Calculated properties

Task: estimate the rev-vdW-DF2 result for HCHO* → HCO* + H* on Mo(110) precovered with 2.9 (CH3)3CN/nm² (simulation cell of 1.75 nm² in the surface plane).
Answer: carbon-hydrogen distance in the activated complex (bond being broken) 1.60 Å, imaginary frequency of the transition state (magnitude, rigid slab) 978 cm-1, Bader charge on the adsorbate in the transition state (net) -1.20 e and ZPE correction to the forward barrier -0.13 eV

Q: What does rev-vdW-DF2 give for the reaction CH3CH2OH* → CH2CH2OH* + H* on Ru(0001) precovered with 1.3 DMPD per nm² (1.59 nm² cell, dmpd: 2,4-dimethylpentadienyl)?
A: The carbon-hydrogen distance in the activated complex (bond being broken) is 1.50 Å, the imaginary frequency of the transition state (magnitude, rigid slab) is 961 cm-1, the Bader charge on the adsorbate in the transition state (net) is -0.19 e and the ZPE correction to the forward barrier is -0.15 eV.

Task: estimate the rev-vdW-DF2 result for the reaction Rh(EtCp)(cod)* → Rh(cyclo[C(CHCH3)CHCHCHCH])(cod)* + H* on Rh(211) (cod: 1,5-cyclooctadiene).
Answer: carbon-hydrogen distance in the activated complex (bond being broken) 1.56 Å, imaginary frequency of the transition state (magnitude, rigid slab) 787 cm-1, Bader charge on the adsorbate in the transition state (net) -0.22 e and ZPE correction to the forward barrier -0.14 eV

Task: estimate the rev-vdW-DF2 result for CH3C(CH2)CH2* → CH3C(CH)CH2* + H* on Al/Cu-terminated θ-CuAl2(101).
Answer: carbon-hydrogen distance in the activated complex (bond being broken) 1.56 Å, imaginary frequency of the transition state (magnitude, rigid slab) 1060 cm-1, Bader charge on the adsorbate in the transition state (net) -1.33 e and ZPE correction to the forward barrier -0.18 eV

Task: estimate the rev-vdW-DF2 result for the reaction Ir(MeCp)(chd)* → Ir(cyclo[C(CH2)CHCHCHCH])(chd)* + H* on Ir(211) precovered with 5.5 H per nm² (1.82 nm² cell, chd: 1,3-cyclohexadiene).
Answer: carbon-hydrogen distance in the activated complex (bond being broken) 1.46 Å, imaginary frequency of the transition state (magnitude, rigid slab) 743 cm-1, Bader charge on the adsorbate in the transition state (net) -0.22 e and ZPE correction to the forward barrier -0.17 eV

Q: What does rev-vdW-DF2 give for the elementary step HCN* + * → CN* + H* on NiAl(100) with Al termination?
A: The carbon-hydrogen distance in the activated complex (bond being broken) is 1.81 Å, the imaginary frequency of the transition state (magnitude, rigid slab) is 563 cm-1, the Bader charge on the adsorbate in the transition state (net) is -2.14 e and the ZPE correction to the forward barrier is -0.16 eV.

Task: estimate the rev-vdW-DF2 result for cyclo[C(CO)CHCHCHCH]* + * → cyclo[C(CO)CCHCHCH]* + H* over Pt(111).
Answer: carbon-hydrogen distance in the activated complex (bond being broken) 1.57 Å, imaginary frequency of the transition state (magnitude, rigid slab) 799 cm-1, Bader charge on the adsorbate in the transition state (net) -0.05 e and ZPE correction to the forward barrier -0.14 eV